Calculated properties

- zinc blende AsGa, N_As–V_As complex, charge +1, C1 symmetry, local vibrational mode: the highest of 3, mainly a stretch of Ga-N: PBEsol at r²SCAN's lattice (remark: the cell may be too small) harmonic vibrational frequency (64-site supercell, single k-point) 514 1/cm
- Ge(100)-(2×1), with one OH and one H on each dimer, and every OH on the same side of the row, band of the Hf-O stretch of O bonded to Ge and Hf (mixed with the motion of the slab's own bonds; Ge-O stretch of O bonded to Ge and Hf; 2 modes per cell) at the reacting site after the step O-H* + Hf(NEtMe)4 → O-Hf(NEtMe)3* + HNEtMe, 1.3 nm² cell: PBEsol (remark: the product may have lower forms) mean harmonic wavenumber weighted by IR intensity 312 1/cm